crystal, symmetry, case, theory, remark, result
gaseous MoF5(NHMe), -, name: pentafluoro(methylamido)molybdenum, PBE0-D3(BJ)//ωB97X-D3(BJ), not checked against measurements, vertical IE 10.76 eV; EA (vertical) 2.71 eV; adiabatic electron affinity (AEA) 3.37 eV; first VDE of the corresponding monoanion 3.79 eV
amorphous InGaZnO4 of low density (5.24 g/cm³), -, "O atom (bonded to 2 In and 1 Ga; 3.20 Å from the defect) at an O vacancy holding two H (charge 0; as two H on metals; the missing O was bonded to 2 In and 2 Zn; nearest metals Zn at 2.1 Å, In at 2.2 Å, Zn at 2.6 Å, In at 3.2 Å and Ga at 3.4 Å)", HSE06 on r²SCAN geometries, such values missed their lab check; a learned potential made the glass; includes a lasting rearrangement of the glass, C_Q(¹⁷O) 3.56 MHz
W, Im-3m, "Zn on W's site next to a vacancy of W, in the lowest form on its migration path", RPBE, the same calculation in PBEsol missed its lab check, "minimum principal component of the elastic dipole tensor (positive = expansive) -14.5 eV; intermediate eigenvalue of the elastic dipole tensor (positive for lattice expansion) -10.9 eV; P_1 (elastic dipole principal values ordered P_1 ≥ P_2 ≥ P_3, positive for dilatation of the crystal) -10.9 eV"
Ir(cyclo[CCHCHCHCH])(cod) adsorbed on Ir(211), -, "cod: 1,5-cyclooctadiene", RPBE//rev-vdW-DF2, "the same calculation in rev-vdW-DF2 missed its lab check; some starts fell apart, so it may be short-lived", "E_form (ref. Ir(s), CH4(g), H2(g)) 14.29 eV"
dissociation of adsorbed CH2C(O)CHC(CH)O into adsorbed CH2C(O)CHC(C)O and H on Mo(321), -, -, optB88-vdW//rev-vdW-DF2, not checked against measurements, ΔE_r (each adsorbed species calculated separately) -0.65 eV
third transition state in the aqueous cleavage of the Si-F bond of Si(OH)3-F by water (helped by F⁻), -, "3 further explicit waters, etchant at 1 mol/L, associative path; at this point: Si-F breaks and H transfer", B3LYP-D4/C-PCM, -, Si(central)–F(leaving) bond length 2.176 Å; imaginary frequency (absolute value) 188 1/cm
"wz-CoO(0001) with 5.7 bridging OH nm⁻², as a model of the native oxide on cobalt", -, "reaction HfCl4 → HfCl3* + Cl* at a full inhibitor layer of aniline (bound by aniline + OH* → C6H6N* + H2O; 3.6 per nm²), lateral cell area 1.40 nm², under 10 Pa of gas", transition-state theory on HSE06-D3(BJ)//r²SCAN+rVV10, "not checked against measurements; from a constrained structure, not a true saddle; the constraint may raise the top; with estimated vibrations", Arrhenius activation energy of the reaction from the adsorbed state at 250 °C 0.22 eV; log10 of the rate constant from the adsorbed state in s⁻¹ at 250 °C 11.0; log10 of the reactive uptake coefficient at 250 °C 0.0
low quartz (silica), -, "interstitial gold (Au(i)), charge +2, spin 1/2, about C2 symmetry, nucleus: O with 2 Si at 1.70 Å and 1 Au at 2.04 Å, 2.04 Å from the atom with the most spin, mean of 2 alike", PBEsol on HSE06 geometries, -, isotropic hyperfine parameter a for ¹⁷O -20.6 MHz; ¹⁷O anisotropic hfi parameter (A∥ − a)/2 -12.1 MHz; ¹⁷O nuclear quadrupole coupling e²Qq/h 6.84 MHz; spin density integrated over the atom's Voronoi cell 0.072 electrons
amorphous In-Ga-Zn oxide (In:Ga:Zn = 10:1:1), -, "O atom (bonded to 3 In; 3.26 Å from the defect) at interstitial H (charge -1; as a hydroxyl; nearest metals Ga at 2.4 Å, In at 2.8 Å, In at 3.0 Å, In at 3.1 Å and In at 3.1 Å)", LAK on r²SCAN geometries, "such values missed their lab check; a learned potential made the glass; metals trap two of the electrons, and in HSE06 such forms are almost never as stable as charge +1; includes a lasting rearrangement of the glass", C_Q(¹⁷O) 5.34 MHz
the reaction cyclo[C(CH2CH3)CH2CH2CH2CH]* → cyclo[C(CH2CH3)CH2CH2CHCH]* + H* on Ru(0001), -, -, RPBE//rev-vdW-DF2, -, "transition-state level on the energy profile, with the gas-phase reactant as zero 0.62 eV"
gas-phase reaction SnCl2(AsH3) → SnCl2 + AsH3, -, -, a collision-limit estimate on CCSD(T)//PBE0-D3(BJ), not checked against measurements; at the collision or kT/h limit, upper bound on log10(k∞/s⁻¹) at 200 °C 13.0; upper bound on log10(k∞/s⁻¹) at 300 °C 13.1
otherwise H-terminated Si(001)-(2×1), -, "reaction SiH2Cl2(g) → SiH2Cl* + Cl* (dissociative adsorption) at neighbouring atoms of two dimers in one row (bare Ge and bare Ge), in-plane supercell area 2.36 nm²", transition-state theory on r²SCAN+rVV10, this method missed its lab check on barriers; a barrierless path may exist, "lg(r/s⁻¹) per free surface site, gas → TS, 1 Torr, 400 °C 2.4; lg(r/s⁻¹) per free surface site, gas → TS, 1 Torr, 600 °C 2.2; lg(r/s⁻¹) per free surface site, gas → TS, 1 Torr, 800 °C 2.1; lg(r/s⁻¹) per free surface site, gas → TS, 1 Torr, 1000 °C 2.1; log10 of the rate constant in s⁻¹ from the adsorbed state at 400 °C 10.5; log10 of the rate constant in s⁻¹ from the adsorbed state at 600 °C 10.8"
"indium zinc oxide (amorphous, 1 In per 1 Zn)", -, "Zn atom (bonded to 4 O; 3.76 Å from the defect) at an O vacancy holding one H (charge +1; as H on metal; the missing O was bonded to 2 In and 1 Zn; nearest metals In at 2.0 Å, Zn at 2.1 Å, In at 2.2 Å, In at 3.1 Å and Zn at 3.7 Å)", HSE06 on r²SCAN geometries, "such values missed their lab check; a learned potential made the glass; the sign means little, as η is near 1", ⁶⁷Zn quadrupole coupling C_Q (eQV_zz/h) 8.9 MHz
electron-impact fragmentation of GaCl(NH2) gas into the positive ion GaCl⁺ and the negative ion NH2⁻, -, -, r²SCAN-D4//ωB97X-D3(BJ), not checked against measurements, thermochemical threshold at 0 K 10.71 eV
gas-phase reaction of Ru(CO)3 with Si2H6 giving the oxidative-addition product Ru(SiH3)2(CO)3, -, -, PBE0-D3(BJ)//ωB97X-D3(BJ), the same calculation in ωB97M-V missed its lab check on transition metals' reaction enthalpies, Δ_rH(298 K) -200.7 kJ/mol
an isolated pair of neutral C and Bi atoms, -, "lowest electronic state found, relative to the separate atoms", scalar-relativistic r²SCAN, "not checked against measurements; lacks spin-orbit coupling, which matters here", V(r = 0.8 Å) 170.1 eV; V(r = 0.9 Å) 106.6 eV; V(r = 1 Å) 67.53 eV; V(r = 1.1 Å) 42.46 eV; V(r = 1.2 Å) 25.91 eV; V(r = 1.3 Å) 14.91 eV
clean silicon (001) 2×1 surface with one gallium atom in the nearest like top-layer site not bonded to the site, -, "reaction PH3(g) → PH2* + H* (dissociative adsorption) at the two atoms of one dimer (bare Si and bare Si), in-plane supercell area 2.36 nm²", RPBE//r²SCAN+rVV10, not checked against measurements, E(product) − E(separated reactants) -1.76 eV
a single Cu adatom at an A step (with a square microfacet) of Rh(111), -, -, transition-state theory on r²SCAN+rVV10 with PBEsol's prefactor, this method missed its lab check on barriers; the slab's magnetism may be an artefact, hopping rate per path for step descent at 25 °C 63000 s⁻¹; hopping rate per path for step descent at 100 °C 2e+06 s⁻¹; hopping rate per path for step descent at 250 °C 1.1e+08 s⁻¹; hopping rate per path for step descent at 400 °C 9.7e+08 s⁻¹
oxygen vacancy in an O-rich Mo(110)/a-SiO2/Mo(110) stack (1.8 additional O per nm²), -, "distance to the outermost electrode plane 3.6 Å, interface 2, in am-SiO2, coordination 2 Si, sheet density 8.9×10¹³ cm⁻²", LAK, one site in one model, number of electrons transferred from the defect to the electrode (Bader) -0.06
"hydroxylated tetragonal SrTiO3(001), SrO-ended, with 3.3 OH that bridge two Sr and 3.3 lattice OH per nm²", -, "etch step *Sr + *OH + HCl(g) + H2O(g) → *Sr-Cl + H2O(g) + H2O(g) (HCl turning OH into H2O, with H2O as the proton's relay, with its Cl going to Sr), 1.21 nm² cell", RPBE//r²SCAN+rVV10, "not checked against measurements; the surface is metastable, as it has a lower form", energy of reaction between the separated reactants and the separated products -1.05 eV
antiparallel bilayer of ZrS2 on H-MoTe2 in AbA CbA stacking, -, "stacking notation starts at the bottom, capitals mark anions, common in-plane lattice imposed on the layers", HSE06-D3(BJ) on r²SCAN+rVV10 geometries, "not checked against measurements; sensitive to the layer spacing, which this method didn't relax", stacking energy relative to AbA BaC -27.35 meV per unit cell
beta-silicon nitride, -, "yttrium substitutional on silicon (YSi), charge state -1, free-carrier scattering neglected, defect concentration 1 × 10²⁰ cm⁻³", r²SCAN + T-matrix and Boltzmann transport, this method missed its lab check on dopants that give free carriers; the defect's scattering is probably a little low; this method makes the pure crystal's conductivity far too high, mean phonon-defect scattering rate τ⁻¹ at a frequency of 2 THz 11 ns⁻¹; mean phonon-defect scattering rate τ⁻¹ at a frequency of 3 THz 340 ns⁻¹; mean phonon-defect scattering rate τ⁻¹ at a frequency of 4 THz 440 ns⁻¹; mean phonon-defect scattering rate τ⁻¹ at a frequency of 6 THz 200 ns⁻¹; mean phonon-defect scattering rate τ⁻¹ at a frequency of 8 THz 190 ns⁻¹; mean phonon-defect scattering rate τ⁻¹ at a frequency of 12 THz 160 ns⁻¹
"indium gallium oxide (amorphous, 3 In per 1 Ga)", -, "H atom (neighbours In at 1.78 Å (which has 5 O), In at 2.36 Å (5 O); nearest O at 2.54 and 2.67 Å) at an O vacancy holding one H (charge -1; as H on metal; the missing O was bonded to 3 In and 1 Ga; nearest metals Ga at 1.3 Å, In at 1.7 Å, In at 2.6 Å, In at 2.6 Å and In at 3.7 Å)", LAK on r²SCAN geometries, "such values missed their lab check, which had only other elements; a learned potential made the glass; metals trap two of the electrons, and in HSE06 such forms are almost never as stable as charge +1", ²H C_Q 0.058 MHz; quadrupolar asymmetry parameter η_Q 0.09
"thermal ALD of TaSi2 on Si-terminated TaSi2(10-12) from Ta(CH3O)5, then Si2Cl6, then H2", -, "doses: 10 Pa for 2 s then 100 Pa for 10 s then 100 Pa for 10 s, with 5 s purges", a mean-field microkinetic model on RPBE//rev-vdW-DF2 (worse than guessing on published processes), "this model missed its lab check; growth from the precursor alone may be false; the model has no sink for the precursor's carbon, so any that stays limits growth; saturation is unsure, as dense layers rebuild the surface; no growth of TaSi2; that may be false, as this functional puts deposition too far uphill", net Si deposition per ALD cycle at 100 °C 0.00 atoms/nm²; net Ta deposition per ALD cycle at 100 °C 0.00 atoms/nm²; net Si deposition per ALD cycle at 200 °C 0.00 atoms/nm²; net Ta deposition per ALD cycle at 200 °C 0.00 atoms/nm²; net Si deposition per ALD cycle at 300 °C 0.00 atoms/nm²; net Ta deposition per ALD cycle at 300 °C 0.00 atoms/nm²